clean W(110), reaction MoOF4 → MoF4* + O* at a full inhibitor layer of acetic acid (bound by AcOH → C2H3O2* + ½ H2; 7.4 per nm²), 1.48 nm² cell, gas at 10 Pa; transition-state theory on rev-vdW-DF2//r2SCAN+rVV10 (remark: not checked against measurements; each molecule is taken to wait as the bound ion; from a constrained structure, not a true saddle; the adsorbed precursor is ionized, so this holds only at about one per cell; the inhibitors move aside, over an unknown barrier; the product can fall back, so it assumes a further step that takes 1 s; with estimated vibrations); log10 of the site-normalised net rate (s⁻¹) at 250 °C, parallel reactions not considered: -17.8; log10 of the site-normalised net rate (s⁻¹) at 400 °C, parallel reactions not considered: -14.2; log10 of the site-normalised net rate (s⁻¹) at 550 °C, parallel reactions not considered: -11.9
Cu2O(100) with 5.6 bridging OH per nm² (a model of copper's native oxide), reaction C3H9OSi* + H2O → C3H10OSi + OH* at a full inhibitor layer of (dimethylamino)trimethylsilane (bound by SiMe3(NMe2) + H* → SiC3H9* + C2H7N; 2.8 per nm²), 1.43 nm² cell, gas at 10 Pa; transition-state theory on optB88-vdW//r2SCAN+rVV10 (remark: r2SCAN+rVV10 missed its lab check on layers' densities and losses; no saddle was found); log10 of the site-normalised net rate (s⁻¹) at 150 °C, parallel reactions not considered: -3.5; log10 of the site-normalised net rate (s⁻¹) at 250 °C, parallel reactions not considered: -2.4; log10 of the site-normalised net rate (s⁻¹) at 350 °C, parallel reactions not considered: -1.7; log10 of the site-normalised net rate (s⁻¹) at 450 °C, parallel reactions not considered: -1.1
amorphous SiO2 with 4.1 OH per nm², reaction O-[C4H12NSi]* + Hf(MeCp)2Me2 → O-Hf(MeCp)2Me* + [C4H12NSi]Me (Hf(MeCp)2Me2 = dimethylbis(methylcyclopentadienyl)hafnium) at a full inhibitor layer of bis(dimethylamino)dimethylsilane (bound by SiMe2(NMe2)2 + H* → SiC4H12N* + C2H7N; 2.1 per nm²), 1.45 nm² cell, gas at 10 Pa; transition-state theory on r2SCAN+rVV10 (remark: not checked against measurements; a higher saddle may lie on the way; from a constrained structure, not a true saddle; one patch of a glass that a learned potential made; the slab has a lower form; with estimated vibrations); log10 of the site-normalised net rate (s⁻¹) at 150 °C, parallel reactions not considered: -26.7; log10 of the site-normalised net rate (s⁻¹) at 250 °C, parallel reactions not considered: -22.2; log10 of the site-normalised net rate (s⁻¹) at 350 °C, parallel reactions not considered: -19.1
clean Co(0001), reaction HfCl4 → HfCl3* + Cl* at a full inhibitor layer of 3-hexyne (bound by hexyne → C6H9* + ½ H2; 3.4 per nm²), less one molecule per cell,, 1.47 nm² cell, gas at 10 Pa; transition-state theory on optB88-vdW//r2SCAN+rVV10 (remark: not checked against measurements; from a constrained structure, not a true saddle; the product can fall back, so it assumes a further step that takes 1 s; the top may be a constrained point on the way into the layer; with estimated vibrations); log10 of the site-normalised net rate (s⁻¹) at 150 °C, parallel reactions not considered: -4.9; log10 of the site-normalised net rate (s⁻¹) at 250 °C, parallel reactions not considered: -6.4; log10 of the site-normalised net rate (s⁻¹) at 350 °C, parallel reactions not considered: -7.3
hydroxylated m-ZrO2(-111) with 4.5 bridging OH/nm², reaction hexyne → C6H10* (in which its C bonds to the surface's O; hexyne = 3-hexyne), 1.33 nm² cell, gas at 10 Pa; transition-state theory on rev-vdW-DF2//r2SCAN+rVV10 (remark: this method missed its lab check on sticking probabilities; the product can fall back, so it assumes a further step that takes 1 s; with estimated vibrations); log10 of the site-normalised net rate (s⁻¹) at 150 °C, parallel reactions not considered: -12.6; log10 of the site-normalised net rate (s⁻¹) at 250 °C, parallel reactions not considered: -13.1; log10 of the site-normalised net rate (s⁻¹) at 350 °C, parallel reactions not considered: -13.4; log10 of the site-normalised net rate (s⁻¹) at 450 °C, parallel reactions not considered: -13.6
bare Ru(0001), reaction Hf(NEtMe)4 → Hf(NEtMe)3* + NEtMe* (Hf(NEtMe)4 = tetrakis(ethylmethylamido)hafnium) at a full inhibitor layer of (dimethylamino)trimethylsilane (bound by SiMe3(NMe2) → SiC5H14N* + ½ H2; 1.9 per nm²), 1.57 nm² cell, gas at 10 Pa; transition-state theory on optB88-vdW//r2SCAN+rVV10 (remark: not checked against measurements; from a constrained structure, not a true saddle; the inhibitors move aside, over an unknown barrier; the product can fall back, so it assumes a further step that takes 1 s; with estimated vibrations); log10 of the site-normalised net rate (s⁻¹) at 150 °C, parallel reactions not considered: -28.8; log10 of the site-normalised net rate (s⁻¹) at 250 °C, parallel reactions not considered: -27.2; log10 of the site-normalised net rate (s⁻¹) at 350 °C, parallel reactions not considered: -26.1
amorphous TiO2 with 4.1 OH per nm², reaction pyridine → C5H5N(H)* (in which the surface's O-H bond parts, with what it took from the surface in brackets), 1.46 nm² cell, gas at 10 Pa; transition-state theory on r2SCAN+rVV10 (remark: this method missed its lab check on sticking probabilities; no saddle was found; one patch of a glass that a learned potential made; the product can fall back, so it assumes a further step that takes 1 s); log10 of the site-normalised net rate (s⁻¹) at 150 °C, parallel reactions not considered: 2.9; log10 of the site-normalised net rate (s⁻¹) at 250 °C, parallel reactions not considered: -0.1; log10 of the site-normalised net rate (s⁻¹) at 350 °C, parallel reactions not considered: -2.2; log10 of the site-normalised net rate (s⁻¹) at 450 °C, parallel reactions not considered: -3.7
amorphous HfO2 with 6.7 OH per 100 Å² of surface, reaction C6H9* + H* → BuCCH at a full inhibitor layer of 1-hexyne (bound by BuCCH + OH* → C6H9* + H2O; 5.0 per nm²), 1.19 nm² cell; transition-state theory on r2SCAN+rVV10 (remark: this method missed its lab check on layers' densities and losses; one patch of a glass that a learned potential made; the loss may only thin the layer; the reference surface relaxed to a lower form); log10 of the site-normalised net rate (s⁻¹) at 150 °C, parallel reactions not considered: 6.2; log10 of the site-normalised net rate (s⁻¹) at 250 °C, parallel reactions not considered: 7.6; log10 of the site-normalised net rate (s⁻¹) at 350 °C, parallel reactions not considered: 8.6; log10 of the site-normalised net rate (s⁻¹) at 450 °C, parallel reactions not considered: 9.3
bare Mo(110), reaction SiMe3(NEt2) → SiMe3* + NEt2* (SiMe3(NEt2) = (diethylamino)trimethylsilane), 1.12 nm² cell, gas at 10 Pa; transition-state theory on rev-vdW-DF2//r2SCAN+rVV10 (remark: this method missed its lab check on sticking probabilities; crowded by its periodic images; with estimated vibrations); log10 of the site-normalised net rate (s⁻¹) at 150 °C, parallel reactions not considered: 2.1; log10 of the site-normalised net rate (s⁻¹) at 250 °C, parallel reactions not considered: 1.0; log10 of the site-normalised net rate (s⁻¹) at 350 °C, parallel reactions not considered: 0.2; log10 of the site-normalised net rate (s⁻¹) at 450 °C, parallel reactions not considered: -0.4
a-Si3N4 with 4.3 NH2/nm² and 4.3 NH/nm², reaction [C2H3O2]* + HfCpCl3 → Cl* + [C2H3O2]Hf(C5H5)Cl2 (HfCpCl3 = trichloro(cyclopentadienyl)hafnium) at a full inhibitor layer of acetic acid (bound by AcOH + NH2* → C2H3O2* + NH3; 4.3 per nm²), less one molecule per cell,, 1.16 nm² cell, gas at 10 Pa; transition-state theory on optB88-vdW//r2SCAN+rVV10 (remark: not checked against measurements; its edge-sharing tetrahedra may be unusually reactive; one patch of a glass that a learned potential made; the slab has a lower form; with estimated vibrations); log10 of the site-normalised net rate (s⁻¹) at 150 °C, parallel reactions not considered: -11.0; log10 of the site-normalised net rate (s⁻¹) at 250 °C, parallel reactions not considered: -7.5; log10 of the site-normalised net rate (s⁻¹) at 350 °C, parallel reactions not considered: -6.7
clean TiN(100), reaction MoCl5 → MoCl4* + Cl* at a full inhibitor layer of methanethiol (bound by MeSH → CH3S* + ½ H2; 6.2 per nm²), 1.78 nm² cell, gas at 10 Pa; transition-state theory on rev-vdW-DF2//r2SCAN+rVV10 (remark: not checked against measurements; from a constrained structure, not a true saddle; its electronic state is in doubt; other bonds change too; the adsorbed precursor is ionized, so this holds only at about one per cell; the product can fall back, so it assumes a further step that takes 1 s; the rate leaves out the wait in a deeper state, so may be far too fast; the top may be a constrained point on the way into the layer; with estimated vibrations); log10 of the site-normalised net rate (s⁻¹) at 250 °C, parallel reactions not considered: 3.0; log10 of the site-normalised net rate (s⁻¹) at 400 °C, parallel reactions not considered: -1.0; log10 of the site-normalised net rate (s⁻¹) at 550 °C, parallel reactions not considered: -3.5
amorphous Al2O3 with 7.2 OH per 100 Å² of surface, reaction [C2H3O2]* + Mo(MeCp)(CO)2(NO) → [C2H3O2]Mo(MeCp)(CO)(NO)* + CO (Mo(MeCp)(CO)2(NO) = dicarbonyl(methylcyclopentadienyl)(nitrosyl)molybdenum) at a full inhibitor layer of acetic acid (bound by AcOH + OH* → C2H3O2* + H2O; 5.4 per nm²), less one molecule per cell,, 1.11 nm² cell, gas at 10 Pa; transition-state theory on rev-vdW-DF2//r2SCAN+rVV10 (remark: not checked against measurements; an unconfirmed saddle; one patch of a glass that a learned potential made; the reference layer relaxed to a lower form; the slab has a lower form; with estimated vibrations); log10 of the site-normalised net rate (s⁻¹) at 150 °C, parallel reactions not considered: -14.9; log10 of the site-normalised net rate (s⁻¹) at 250 °C, parallel reactions not considered: -12.3; log10 of the site-normalised net rate (s⁻¹) at 350 °C, parallel reactions not considered: -10.5
clean Cu(111), reaction Hf(MeCp)2Me(OMe) → Hf(MeCp)2(OMe)* + Me* (Hf(MeCp)2Me(OMe) = methoxo(methyl)bis(methylcyclopentadienyl)hafnium) at a full inhibitor layer of acetic acid (bound by AcOH → C2H3O2* + ½ H2; 6.7 per nm²), 1.48 nm² cell, gas at 10 Pa; transition-state theory on rev-vdW-DF2//r2SCAN+rVV10 (remark: not checked against measurements; a higher saddle may lie on the way; a lower path may exist; a product has no bond to the surface, and might desorb; an unconfirmed saddle; its electronic state is in doubt; the inhibitors move aside, over an unknown barrier; the product can fall back, so it assumes a further step that takes 1 s; with estimated vibrations); log10 of the site-normalised net rate (s⁻¹) at 150 °C, parallel reactions not considered: -31.0; log10 of the site-normalised net rate (s⁻¹) at 250 °C, parallel reactions not considered: -26.1; log10 of the site-normalised net rate (s⁻¹) at 350 °C, parallel reactions not considered: -24.2
bare NiAl(110), reaction HfCl4 → HfCl3* + Cl* at a full inhibitor layer of aniline (bound by aniline → C6H6N* + ½ H2; 4.3 per nm²), 0.92 nm² cell, gas at 10 Pa; transition-state theory on optB88-vdW//r2SCAN+rVV10 (remark: not checked against measurements; the inhibitors move aside, over an unknown barrier; the product can fall back, so it assumes a further step that takes 1 s; the top may be a constrained point on the way into the layer; with estimated vibrations); log10 of the site-normalised net rate (s⁻¹) at 150 °C, parallel reactions not considered: -15.9; log10 of the site-normalised net rate (s⁻¹) at 250 °C, parallel reactions not considered: -15.2; log10 of the site-normalised net rate (s⁻¹) at 350 °C, parallel reactions not considered: -14.8